{"compound": "gas-phase dissociative ionization e⁻ + ZrCpBr2 → ZrCpBr + Br⁺ + 2 e⁻", "method": "r²SCAN-D4//ωB97X-D3(BJ)", "remark": "not checked against measurements", "thermodynamic threshold (T = 0 K) [eV]": 16.28}
{"compound": "the gas-phase ion-pair formation e⁻ + SiI(NMe2) → SiI⁺ + NMe2⁻ + e⁻", "method": "ωB97M-V//ωB97X-D3(BJ)", "remark": "not checked against measurements", "thermodynamic threshold (T = 0 K) [eV]": 10.58}
{"compound": "gas-phase dissociative ionization e⁻ + SiF2(SMe) → SiF2⁺ + SMe + 2 e⁻", "method": "r²SCAN-D4//ωB97X-D3(BJ)", "remark": "not checked against measurements", "thermodynamic threshold (T = 0 K) [eV]": 12.35}
{"compound": "gas-phase dissociative ionization e⁻ + SH(OiPr) → S(OiPr)⁺ + H + 2 e⁻", "method": "B2GP-PLYP-D3(BJ)//ωB97X-D3(BJ)", "remark": "not checked against measurements", "thermodynamic threshold (T = 0 K) [eV]": 11.43}
{"compound": "gas-phase dissociative electron attachment e⁻ + Ti(NEtMe) → Ti⁻ + NEtMe", "method": "r²SCAN-D4//ωB97X-D3(BJ)", "remark": "not checked against measurements; a ground state's spin is unsure", "thermodynamic threshold (T = 0 K) [eV]": 2.63}
{"compound": "the gas-phase dissociative ionization e⁻ + Co(NH2)2 → Co(NH2)⁺ + NH2 + 2 e⁻", "method": "PBE0-D3(BJ)//ωB97X-D3(BJ)", "remark": "not checked against measurements", "thermodynamic threshold (T = 0 K) [eV]": 10.72}
{"compound": "gas-phase ion-pair formation e⁻ + YH(vinyl)2 → YH(vinyl)⁺ + C2H3⁻ + e⁻", "method": "ωB97M-V//ωB97X-D3(BJ)", "remark": "not checked against measurements", "thermodynamic threshold (T = 0 K) [eV]": 8.56}
{"compound": "electron-attachment-induced NiPr₂ loss from gas-phase SiCl₂(NiPr₂) giving SiCl₂⁻", "method": "ωB97M-V//ωB97X-D3(BJ)", "remark": "not checked against measurements", "thermodynamic threshold (T = 0 K) [eV]": 0.96}